Rh2AuIn2 (P4/mbm) by r²SCAN -> field gradient Vzz (Rh) -3.78 ×10²¹ V/m², field gradient's asymmetry (Rh) 0.68, field gradient Vzz (In) 13.7 ×10²¹ V/m², field gradient's asymmetry (In) 0.64, quadrupole coupling size (In) 255 MHz, highest NQR line (In) 41.1 MHz
Ac2Pd2Au (Cmmm) by r²SCAN -> resistivity times mean free path along worst axis 17.2 ×10⁻¹⁶ Ω m²
LuNiP (P63/mmc) by r²SCAN -> elastic constant (C11) 271 GPa, elastic constant (C12) 119 GPa, elastic constant (C13) 91.4 GPa, elastic constant (C33) 163 GPa, elastic constant (C44) 76.7 GPa
Sc2PtAl8 (P4/mmm) by r²SCAN -> unscreened plasma energy of free electrons 4.82 eV, least unscreened plasma energy over polarisations 3.00 eV, lowest plasmon 16.28 eV, sunlight absorbed by an opaque piece 42 %, daylight through a 10 nm film 16 %, width of hyperbolic range 0.00 eV
Cm2OS2 (P21/c) by r²SCAN -> sizes of spin moments (with spin-orbit coupling, Cm) 6.18 μB
C20H20MnN2O8 (P-1) by r2SCAN+rVV10 -> bulk over shear modulus 2.45, longitudinal sound speed 4.47 km/s, transverse sound speed 2.30 km/s, mean sound speed 2.57 km/s, Debye temperature 370 K, minimum lattice thermal conductivity 1.2 W/(m K)
Ca2PdIn6 (P-3m1) by r²SCAN (remark: metallic, and in good metals electrons carry most of the heat) -> bulk over shear modulus 3.67, longitudinal sound speed 3.37 km/s, transverse sound speed 1.51 km/s, mean sound speed 1.70 km/s, Debye temperature 173 K, minimum lattice thermal conductivity 0.42 W/(m K)
Mn2FeAuN (P4/mmm) by r²SCAN (remark: metallic, and in good metals electrons carry most of the heat) -> bulk over shear modulus 2.21, longitudinal sound speed 5.15 km/s, transverse sound speed 2.73 km/s, mean sound speed 3.06 km/s, Debye temperature 392 K, minimum lattice thermal conductivity 1.1 W/(m K)
Y4Bi3P (Cmmm) by r2SCAN+rVV10 -> shear modulus 41.5 GPa, Young's modulus 103 GPa, Poisson ratio 0.24, density 7.28 g/cm³, hydrostatic bulk modulus 66.6 GPa, universal anisotropy index 0.93
Ra2EuB6O12 (R-3) by r²SCAN -> volume 14 Å³ per atom
EuMgSi (Pnma) by r²SCAN -> mean Bader charge (Eu) 1.19 e, mean Bader charge (Mg) 1.46 e, mean Bader charge (Si) -2.65 e
Cu2ZnNiTe4 (I-42m) by r2SCAN+rVV10 -> plasma frequency 2.92 eV, rms Fermi velocity 3.53 ×10⁵ m/s, resistivity times mean free path 23.0 ×10⁻¹⁶ Ω m², lowest plasma frequency 2.77 eV, highest plasma frequency 3.21 eV, resistivity times mean free path along best axis 19.9 ×10⁻¹⁶ Ω m²
Y4MgAl2 (R-3m) by r²SCAN -> bulk modulus 51 GPa
rhombohedral BiAlO3 (R3c) by r²SCAN -> gap slope with pressure -12.3 meV/GPa, calculated gap slope with log volume 1.60 eV, calculated least direct gap slope with log volume 1.98 eV, hydrostatic bulk modulus 130 GPa
Mg5AgAu2 (Pbam) by r²SCAN -> states at Fermi level with spin-orbit coupling 0.29 per eV per atom
NbMnCo4 (F-43m) by r²SCAN -> states at the Fermi level per eV per atom of its element (Nb 4d) 0.84, states at the Fermi level per eV per atom of its element (Mn 3d) 0.34, states at the Fermi level per eV per atom of its element (Co 3d) 0.82
Sc3PdS (Cmcm) by r²SCAN -> formation energy -1.2 eV per atom
Sc2Ti2N3 (C2/m) by r²SCAN -> plasma frequency 2.59 eV, rms Fermi velocity 2.79 ×10⁵ m/s, resistivity times mean free path 22.0 ×10⁻¹⁶ Ω m², lowest plasma frequency 2.12 eV, highest plasma frequency 3.01 eV, resistivity times mean free path along best axis 17.1 ×10⁻¹⁶ Ω m²
CuPF6 (Fm-3m) by r²SCAN -> volume 14 Å³ per atom
C7H7MnN7O (Cc) by r2SCAN+rVV10 -> electron density of states mass 7.0 m_e, effective density of conduction states at 300 K 4.6e+20 per cm³, distance to the next conduction band of its spin 0.08 eV, hole mass 21 m_e, hole density of states mass 12 m_e, effective density of valence states at 300 K 9.9e+20 per cm³
YNiPt (P-62m) by r²SCAN -> mean Bader charge (Y) 1.71 e, mean Bader charge (Ni) -0.49 e, mean Bader charge (Pt) -1.22 e
Sr2SnI6 (C2/m) by r2SCAN+rVV10 -> calculated least direct gap 2.77 eV, calculated band gap with spin-orbit coupling 2.49 eV
SmMo2SbO9 (C2/c) by r²SCAN -> bulk modulus 50 GPa
Li2HPO4 (Pmn21) by r2SCAN shifted to the HSE06 gap -> onset of direct absorption at 1 per μm 7.85 eV, calculated onset above band gap 0.73 eV, onset of direct absorption at 10 per μm 8.79 eV, direct absorption at 589 nm 0.00 per μm, efficiency of an ideal solar cell 0.5 μm thick by direct absorption 0.0 %